DFT results

PtSn3S6Se2 (P1), Cl substitutional on Se (ClSe) (next to 1 Pt and 2 Sn), substitution level 1/4
functional: PBE+D3(BJ)
ΔE_sub: -0.24 eV

ordered AlTe0.5Se0.5, Cl substitutional on Se (ClSe) in a sheet, substitution level 1/9
functional: GGA-PBEsol
ΔE_sub: 0.87 eV

Mg2ZnO3 (P-3m1), N substituting for O (next to 3 Mg and 3 Zn), under +3% of biaxial strain in the (0001) plane ({111} on the underlying cubic axes), 1 in 12
functional: LDA
remark: doubtful: it includes the strain energy of another functional's geometry
ΔE_sub: 4.92 eV

GeSi5C5Sn (R3), In substitutional on Si (InSi) (site 2 of 3), substitution level 1/10
functional: r²SCAN
remark: doubtful
ΔE_sub: 3.49 eV

ReWO6 (P4/mmm), Ta substitutional on W (TaW), substitution level 1/4
functional: r²SCAN
remark: doubtful: it includes the strain energy of another functional's geometry
ΔE_sub: -1.87 eV

Ga4AsN3 (P-43m), Pb substitutional on Ga (PbGa), substitution level 1/16
functional: PET-OMAD-S+D3(BJ) (machine-learned potential)
ΔE_sub: 2.43 eV

CSi7 (R3), As substituting for Si (site 2 of 3), 1 in 28
functional: GGA-PBEsol
ΔE_sub: 0.72 eV

HgMgSe2 (P63mc), Te substituting for Se (next to 1 Hg and 3 Mg), 1 in 16
functional: MACE-MPA-0 (machine-learned potential)
ΔE_sub: 0.54 eV